crystal & space group & method & minimum anti-site pair energy [eV] \\
\hline
VAl & Cmmm & r²SCAN & 1.09 \\